Compound; Symmetry; System; Theory; Remark; Substitution energy [eV]
delafossite ScCuO2; R-3m; Lu substituting for Sc, 1 in 7; MACE-MPA-0 (machine-learned potential); -; -0.27
MgAg2Zn; Fm-3m; Ca substituting for Mg, 1 in 8; PBEsol; -; 0.26
chalcopyrite MgSiAs2; I-42d; copper atom occupying a silicon lattice site, substituted fraction x = 1/10; r²SCAN+rVV10; doubtful: it includes the strain energy of another functional's geometry; 2.57
hexagonal Mg3Pt3Zn2; P6_3/mcm; aluminum atom occupying a zinc lattice site, substituted fraction x = 1/8; PET-OMAD-S (machine-learned potential); -; -0.85
monoclinic Nb5CrCN5; Pm; tantalum atom occupying a niobium lattice site (site 2 of 5), substituted fraction x = 1/10; HSE06; "not the ground state; doubtful: it includes the strain energy of another functional's geometry"; 0.10
tetragonal ordered TiVGe0.5Si0.5; P4mm; zirconium atom occupying a vanadium lattice site, substituted fraction x = 1/8; HSE06; doubtful: it includes the strain energy of another functional's geometry; 1.21
trigonal In3Ga3N5As; P3m1; phosphorus atom occupying a nitrogen lattice site (site 2 of 5), substituted fraction x = 1/20; HSE06; -; 0.93
cubic RhZnSb; F-43m; silicon atom occupying an antimony lattice site, substituted fraction x = 1/8; rMS-RPBEl; doubtful: it includes the strain energy of another functional's geometry; 0.38
monoclinic ordered ZrW0.5Mo0.5S4; Pm; niobium atom occupying a zirconium lattice site (site 2 of 2), substituted fraction x = 1/8; rVV10; -; 0.51
D019 WCo3; P6_3/mmc; aluminum atom occupying a cobalt lattice site, substituted fraction x = 1/18; r2SCAN; -; -0.25
La2PtCu3Al4; C222; Pb substituting for Al (site 2 of 3), 1 in 12; HSE06; -; 0.27
RuH; Fm-3m; Fe substituting for Ru, 1 in 16; MACE-MPA-0 (machine-learned potential); -; -0.15